Formula & Symmetry & Case & Method & Remark & Result \\
\hline
diamond cubic Si & Fd-3m & Au on Si's site next to In on Si's site, charge -1, spin 1/2, about Cs symmetry, nucleus: Si with 3 Si at 2.32 to 2.36 Å and 1 Au at 2.38 Å, with the most spin, mean of 2 alike & PBEsol on HSE06 geometries & - & net spin on the atom (in its Voronoi cell) 0.138 electrons \\
normal Hf–O bond near the HfO2/Si interface on the (001) face & - & 1.7 Å into the amorphous HfO2 from interface 1, the upper (001) face of Si against HfO2, total charge 0, reaction: among the atoms of Hf-O + HF, a step that breaks Si-O, O-Hf, O-H and Hf-F and forms Si-F, O-H and O-Hf & RPBE & one path at one site in one model; a more direct path may be much lower; an end point may not be fully relaxed; not checked against measurements & forward barrier 2.25 eV; reverse barrier 0.84 eV \\
substitutional Ga on an Hf site near the amorphous HfO2/amorphous InGa3Zn2O8 interface & - & interface 1, depth 1.7 Å into a-HfO2, 5 oxygen neighbors & TASK & one site in one model; shallow levels aren't counted & stable charge with the Fermi level at the VBM of amorphous InGa3Zn2O8 0.00 e; stable charge with the Fermi level at the CBM of amorphous InGa3Zn2O8 -1 e \\
amorphous In-Ga-Zn-O (In:Ga:Zn = 2:1:2) & - & O atom (neighbours Ga at 1.84 Å (which has 4 O), Zn at 1.99 Å (3 O), In at 2.14 Å (5 O); 2.62 Å from the defect) at an O vacancy with one H 2.3 Å away (charge -1; as H on metal; the missing O was bonded to 2 In and 1 Zn; the metals nearest to the vacant site are In at 1.6 Å, In at 1.8 Å, Zn at 2.3 Å, Zn at 2.8 Å and Zn at 3.3 Å) & LAK on r2SCAN geometries & such values missed their lab check; a learned potential made the glass; metals trap two of the electrons, and in HSE06 such forms are almost never as stable as charge +1 & quadrupole coupling C_Q of ¹⁷O 4.38 MHz; field-gradient asymmetry η 0.78 \\
the aqueous cleavage of the Si-N bond of Si(NH2)2(OH)-NHSiH3 (a cluster model of silicon nitride) by acid hydrolysis with H3O⁺ & - & 1 further explicit water, etchant at 1 mol/L, associative path & r2SCAN-D4/SMD//B3LYP-D4 & this method missed its lab check; probably overstates the barrier, as another protonated group would leave first; with so few waters the barrier may be far off; ωB97M-V's Si-N barriers are far below those from measured etch rates & Gibbs energy barrier at 25 °C (largest rise from the reactants or any minimum reached first) 83.6 kJ/mol; log10 of the Eyring rate per bond in s⁻¹ (25 °C, 1 mol/L of etchant) -1.8 \\
α-cristobalite SiO2(101) with 2.4 OSiMe3 and 2.4 OH per nm² & - & C atom (in a molecule with no bond to the surface; bonded to 3 H and C) of intact adsorbed BuPO3H2, coverage 0.61 per nm² & r2SCAN ΔSCF on r2SCAN+rVV10 geometries & its lab check passed, but had no case like this; one of several forms of this termination & core-level C 1s binding energy (from the vacuum level of the adsorbate-free surface, calibrated to one measured line) 290.07 eV \\
MoO2Br* → MoOBr* + O* on the Mo/Si-terminated (110) surface of tetragonal MoSi2 & - & - & optB88-vdW//rev-vdW-DF2 & the same calculation in rev-vdW-DF2 missed its lab check; only an estimate, as no saddle converged & activation barrier from the adsorbed reactant 0.32 eV \\
bare tetragonal SrTiO3(001), SrO-ended & - & ordered monolayer of the carboxylic acid C19H38O2 (R-COOH → RCOO* + H*, R = octadecyl, H* on a surface anion) & optB88-vdW on rev-vdW-DF2 geometries & not checked against measurements; a small difference, which magnifies errors & reaction energy per added molecule (on going from 3.30 to 4.95 per nm², negative if favourable) -3.7 eV \\
theta-Al2O3 & C2/m & Hf on Al's site next to a vacancy of O, in its lowest form at each charge & DD-r2SCAN & not checked against measurements & lowest principal value of the elastic dipole (positive if it expands the crystal) (charge +1, Fermi level at the valence band top) 8.5 eV; middle principal value of the elastic dipole (positive if it expands the crystal) (charge +1, Fermi level at the valence band top) 10.8 eV; highest principal value of the elastic dipole (positive if it expands the crystal) (charge +1, Fermi level at the valence band top) 11.2 eV \\
β-phase Si3N4 (0001) surface with areal densities of 6.0 OH/nm² and 6.0 NH/nm² & - & band of the bend of OH bonded to Si (mixed with the Si-O stretch of OH bonded to Si; the lower in wavenumber of 2 such; one mode per cell) at the reacting site after the step O-H* + HfCl4 → O-HfCl3* + HCl, A_cell = 1.5 nm² & HSE06-D3(BJ) & such values missed their lab check in r2SCAN+rVV10; the product may have lower forms & harmonic wavenumber 853 cm-1 \\
4H-SiC & P63mc & C on Si's site next to F on C's site, 4H polytype, charge 0, spin 1/2, on the hexagonal site of Si and the quasi-cubic site of C, about Cs symmetry, nucleus: Si with 4 C at 1.88 to 1.90 Å, 2.64 Å from the atom with the most spin, mean of 2 alike & DFT-HSE06 & the isotropic part lacks core polarization & principal ²⁹Si hyperfine value (smallest in size) -56.2 MHz; principal ²⁹Si hyperfine value (middle in size) -58.0 MHz; principal ²⁹Si hyperfine value (largest in size) -67.2 MHz \\
GeSe with an amorphous structure & - & reaction Ge-Se + CH3OH → Ge-OCH3 + H-Se of one molecule with one Ge-Se bond, at one 2.41 Å bond picked for a low transition state and for a low product, with the attacked Ge bonded to 1 Se and 3 Ge, and the leaving Se to 2 Ge at an angle of 113° to the bond, in the product & r2SCAN+rVV10 & a learned potential made the glass; the attacked bond doesn't fully break & distance from the attacked Ge to the leaving Se 2.61 Å; distance from the attacked Ge to the molecule's O 1.82 Å; distance from the molecule's O to the transferred H 3.02 Å; distance from the leaving Se to the transferred H 1.49 Å \\
the second transition state in the aqueous cleavage of the Ge-O bond of Ge(OH)3-OSiH3 (a cluster model of SiGe's oxide) by F⁻ & - & 4 further explicit waters, etchant at 1 mol/L, associative path; at this point: Ge-O breaks & B3LYP-D4/C-PCM & - & Ge-O distance (bond to the leaving group) 2.724 Å; magnitude of the imaginary frequency 92 cm-1 \\
F⁻(aq) cleavage of Si-O in Si(CF3)(OH)2-OSiH3, a model cluster for a low-k film or a monolayer of silane & - & associative pathway, 3 additional explicit waters, etchant concentration 1 mol/L & ωB97M-V/SMD//B3LYP-D4 & this method missed its lab check; the change with temperature is unreliable & Gibbs energy barrier at 80 °C (largest rise from the reactants or any minimum reached first) 83.3 kJ/mol; log10 of the Eyring rate per bond in s⁻¹ (80 °C, 1 mol/L of etchant) 0.5 \\
reaction C6H6* → cyclo[CCHCHCHCHCH]* + H* on Ru/Si-terminated CsCl-type RuSi(110) precovered with 14.4 Si per nm² & - & lateral cell area: 0.97 nm² & harmonic transition-state theory on optB88-vdW//rev-vdW-DF2 & the same calculation in rev-vdW-DF2 missed its lab check on clean surfaces' barriers; the surface itself rearranges & log10 of the backward rate constant in s⁻¹ (300 °C, per site at unit coverages) -0.2 \\
single Co adatom on the Ta(110) surface whose outermost layer is one-quarter Si & - & - & transition-state theory on PBEsol with r2SCAN+rVV10's prefactor & not checked against measurements; the adatom is metastable, as it's lower once it enters or rearranges the surface; probably depends on the cell's size; the added element's arrangement is assumed; the prefactor is assumed, and may be tenfold off & rate per path of exchange with a surface atom (25 °C) 27000 s⁻¹; rate per path of exchange with a surface atom (100 °C) 1.3e+06 s⁻¹; rate per path of exchange with a surface atom (250 °C) 1.1e+08 s⁻¹; rate per path of exchange with a surface atom (400 °C) 1.4e+09 s⁻¹ \\
monoclinic hafnium oxide & - & aluminum–tantalum defect pair (AlHf–TaHf), charge +1, spin 1/2, about C1 symmetry, nucleus: Ta with 7 O at 1.95 to 2.24 Å, part of the defect, 4.04 Å from the atom with the most spin & DFT-HSE06 & transition-metal guests' couplings missed their lab check; a lower, rearranged state exists; the PAW potential made test molecules' isotropic parts too large; the isotropic part lacks core polarization; in a test radical the isotropic part was over 25% off the all-electron value & isotropic ¹⁸¹Ta hyperfine coupling a 0.94 MHz \\
zirconium (Zr) & P63/mmc & vacancy-assisted gold migration, replacing zirconium, with a zirconium-site vacancy as its partner & DFT-r2SCAN & this method missed its lab check on differences between solutes & activation energy of diffusion with equilibrium vacancies 3.06 eV; activation energy of diffusion at a fixed vacancy concentration 0.77 eV \\
interstitial O in amorphous In-Ga-Zn oxide (In:Ga:Zn = 1:1:2) & - & mean over sites & HISS & a learned potential made the glass; not checked against measurements; it may sooner change its charge at most sites; a lower hop is often missed & lowest single-hop barrier (charge 0, the O-O bond passes to another pair of O) 1.80 eV \\
a single W adatom at a B step (with a triangular microfacet) of Re(0001) & - & - & transition-state theory on RPBE with r2SCAN+rVV10's prefactor & the same calculation in r2SCAN+rVV10 missed its lab check on barriers & rate per path of descending the step by a hop (25 °C) 7.6e-14 s⁻¹; rate per path of descending the step by a hop (100 °C) 1.1e-08 s⁻¹; rate per path of descending the step by a hop (250 °C) 0.0076 s⁻¹; rate per path of descending the step by a hop (400 °C) 14 s⁻¹ \\
the aqueous cleavage of the Ge-O bond of Ge(OH)3-OGe(OH)3 (a cluster model of GeO2) by OH⁻ & - & 6 further explicit waters, etchant at 1 mol/L, associative path & PBE0-D3(BJ)/SMD//B3LYP-D4 & this method missed its lab check; the change with temperature is unreliable & log10 of the Eyring rate per bond in s⁻¹ (80 °C, 1 mol/L of etchant) 10.3 \\
OsAl & Pm-3m & K migration by the vacancy mechanism, on Al's site, paired with a vacancy of Al & PBEsol on r2SCAN geometries & not checked against measurements; activation energies built on it missed their lab check & migration barrier (in all three dimensions) 4.09 eV; top of the highest hop in which the guest moves (above the lowest guest-vacancy pair) 4.09 eV \\
third transition state in the aqueous cleavage of the Si-N bond of Si(NH2)3-NHSiF3 (a cluster model of silicon nitride) by HF with H3O⁺ & - & 3 further explicit waters, etchant at 1 mol/L, its parts already together, associative path; at this point: Si-O forms & B3LYP-D4/C-PCM & - & Si-N distance (bond to the leaving group) 1.756 Å; magnitude of the imaginary frequency 64 cm-1; Si-O distance (forming bond) 2.748 Å; angle between the forming bond and the bond to the leaving group 171 degrees \\
wurtzite zinc oxide & - & oxygen-site phosphorus (PO) & DD-RSH-CAM & - & distance from the P atom to its nearest neighbour, O (charge +7) 1.53 Å; displacement of the P atom from the lattice site (charge +7) 1.80 Å; distance from the P atom to its nearest neighbour, O (charge +3) 1.56 Å; displacement of the P atom from the lattice site (charge +3) 2.31 Å \\
an extra Ni atom in amorphous As2Se3 & - & mean over cells' lowest sites & DD-PBE0 on r2SCAN geometries & not checked against measurements; a learned potential made the glass; the guest binds to a flaw of the glass in some cells & transition level above valence band (+2/+1) 0.30 eV; transition level above valence band (+1/0) 0.66 eV; transition level above valence band (0/-1) 1.40 eV \\
formation of CH3O* and H* from CH3OH* on the Rh(211) slab with EtCp preadsorbed at a surface density of 1.7 nm⁻² & - & lateral cell area: 1.78 nm² & RPBE//rev-vdW-DF2 & not checked against measurements & reaction energy (each species adsorbed separately) -0.42 eV \\
amorphous Ga-Zn oxide (Ga:Zn = 1:5) & - & O atom (bonded to 2 Ga and 1 Zn at 1.85 to 1.97 Å), defect-free, quenched sample 5 & LAK on r2SCAN geometries & such values missed their lab check; a learned potential made the glass & quadrupole coupling C_Q of ¹⁷O 5.11 MHz \\
Pd(111) clean surface & - & reaction WCl5 → WCl4* + Cl* (dissociative adsorption), lateral cell area of 1.05 nm² & transition-state theory on r2SCAN+rVV10 & this method missed its lab check on barriers; its electronic state is in doubt; r2SCAN+rVV10's magnetism here may be an artefact & log10 of the rate constant of crossing the barrier in s⁻¹ (from the adsorbed state, 100 °C) 10.5; log10 of the rate constant of crossing the barrier in s⁻¹ (from the adsorbed state, 200 °C) 11.0; log10 of the rate constant of crossing the barrier in s⁻¹ (from the adsorbed state, 300 °C) 11.4; log10 of the rate constant of crossing the barrier in s⁻¹ (from the adsorbed state, 400 °C) 11.6 \\
ZrO2(-111) (monoclinic, clean surface) & - & C atom (in C4H9O; bonded to O and 3 C) of reacted tBuOH (split into C4H9O (on Zr) and H (on O)), at a coverage of 0.75/nm² & PBEsol ΔSCF on r2SCAN+rVV10 geometries & its lab check passed, but had no case like this; other products may be lower & core-level C 1s binding energy (from the vacuum level of the adsorbate-free surface, calibrated to one measured line) 291.43 eV \\
a-GaZnO (Ga:Zn = 1:2) & - & O atom (bonded to 1 Ga and 2 Zn at 1.82 to 2.00 Å), quenched structure 3, no defects & r2SCAN with semicore states & such values missed their lab check; a learned potential made the glass & quadrupole coupling C_Q of ¹⁷O -4.72 MHz \\
titanium digermanide (TiGe2) & Fddd & (001) slab, C54 structure, axes b < a < c, 17.5 Å slab relaxed in the 1×1 cell, cut between planes 2.19 Å apart, Ti+Ge terminated on both faces, Ti atom 0.19 Å below the outermost atom & DFT-r2SCAN & the slab may have begun to change phase, so it may depend on the thickness & outward displacement from the bulk site -0.06 Å; lateral displacement from the bulk site 0.00 Å; Bader charge 1.24 e; shortest Ti-Ge distance 2.565 Å \\
glassy In2O3 & - & In atom (with a share of the trapped electrons; neighbours O at 2.15, 2.20, 2.20, 2.27 and 2.37 Å; nearest metal In at 2.82 Å; 2.1 Å from the defect) at an O vacancy with one H 2.6 Å away (charge -1; as H on metal; the missing O was bonded to 4 In; the metals nearest to the vacant site are In at 1.8 Å, In at 2.1 Å, In at 2.3 Å, In at 3.0 Å and In at 3.9 Å) & HSE06 ΔSCF on r2SCAN geometries & not checked against measurements; a learned potential made the glass; it may ionize in a larger cell; metals trap two of the electrons, and in HSE06 such forms are almost never as stable as charge +1; without the cell's charged background, about 0.2 eV higher per unit of positive charge & core-level In 3d binding-energy shift (relative to its element's mean in the defect-free film) -0.14 eV \\